First-principles data

alpha-quartz SiO2, S replacing O complexed with a Si vacancy, defect charge +1, electron spin 1/2, point symmetry ~C1 by PBEsol on HSE06 geometries (remark: this charge is never the stable one) → sum of O atomic spin populations 0.46 electrons, sum of S atomic spin populations 0.52 electrons, sum of Si atomic spin populations 0.02 electrons
bare β-Si3N4(0001), C atom (in CO; bonded to O, and to N and Si of the surface) of reacted Mo(CO)6 (split into C5MoO5 (on N and Si) and CO (on N and Si)), coverage 0.67 per nm² by r2SCAN ΔSCF on r2SCAN+rVV10 geometries (remark: its lab check passed, but had no case like this; the surface is metastable, as it has a lower form; other products may be lower; less sure, as electrons probably drifted into a level that the hole pulls down) → C 1s binding energy (referenced to the vacuum level of the adsorbate-free surface, calibrated to one measured line) 292.68 eV
gaseous Ge(OH)(iPr-amd)⁺, doublet, cation of: (N,N'-diisopropylacetamidinato)(hydroxo)germanium by ωB97X-D3(BJ) → Hirshfeld charge on Ge 0.59 e, total Hirshfeld charge on the hydroxido ligand -0.08 e, Hirshfeld q of the N,N'-iPr2-acetamidinate ligand 0.49 e, spin population (Hirshfeld) of the germanium atom 0.64, Hirshfeld fragment spin population ρ_spin of the hydroxo ligand 0.15, Hirshfeld spin population on the N,N'-diisopropylacetamidinato ligand 0.21
the reaction C6H6* + O* → cyclo[CCHCHCHCHCH]* + OH* on Rh(100) by harmonic transition-state theory on optB88-vdW//rev-vdW-DF2 (remark: the same calculation in rev-vdW-DF2 missed its lab check on barriers) → lg(k_f/s⁻¹) at 200 °C, site-normalised, unit coverages -0.9, lg(k_f/s⁻¹) at 300 °C, site-normalised, unit coverages 1.3, lg(k_f/s⁻¹) at 400 °C, site-normalised, unit coverages 2.9, log10(k_rev/s⁻¹) at 300 °C, per site at unit coverages 9.5
ZrB2 (space group P6/mmm), Be in solid solution, element-rich limits at μ_i = μ_i(pure element) or where a vacancy formation energy reaches zero, other compounds neglected by RPBE on r2SCAN geometries (remark: the same calculation in r2SCAN missed its lab check; may not be converged with the cell's size; this route is in doubt) → activation energy for Zr-vacancy-mediated diffusion at equilibrium under Zr-rich conditions, referenced to the most stable site 14.07 eV, activation energy for Zr-vacancy-mediated diffusion at equilibrium under B-rich conditions, referenced to the most stable site 6.60 eV
AlN, Ti replacing Al complexed with a H interstitial, charge -1, spin 1/2, about Cs symmetry, nucleus: Al with 4 N at 1.86 to 1.90 Å, 3.13 Å from the atom with the most spin by r2SCAN on HSE06 geometries → e²qQ/h of ²⁷Al -1.51 MHz, spin density integrated over the atom's Voronoi cell 0.006 electrons
Si vacancy with added 2 H near the interface of Si3N4 on Si(001), Si side of interface 1, d = 1.2 Å by HISS (remark: one site in one model; includes a wider rearrangement of the stack; the carrier is trapped on other atoms nearby; not checked against measurements) → −ΔE for the capture of 2 free H atoms, with q = -1 before and after capture 5.26 eV, −ΔE for the capture of 2 free H atoms, with q = -2 before and after capture 4.77 eV, binding energy of 2 H atoms with respect to free atoms, positive for bound, Fermi level at the middle of the Si band gap 6.74 eV, binding energy relative to 2 free H atoms (positive if bound), Fermi level at the CBM of Si 5.99 eV
amorphous In-Ga-Zn oxide (In:Ga:Zn = 1:4:1), O atom (of a hydroxyl; neighbours Ga at 1.93 Å (which has 4 O), Ga at 1.98 Å (5 O); H at 1.003 Å; 1.0 Å from the defect) at interstitial H (charge +1; as a hydroxyl; nearest metals Ga at 2.3 Å, Ga at 2.4 Å, Ga at 2.7 Å, Ga at 3.0 Å and Ga at 3.0 Å), 1 eV broadening, energy scale calibrated to ZnO's measured peak by r2SCAN with a full core hole (remark: not checked against measurements; a learned potential made the glass) → maximum cross-section σ_max of the 1st of 2 O K-edge absorption peaks 1.13 Mb, maximum cross-section σ_max of O K-edge absorption peak 2 of 2 1.26 Mb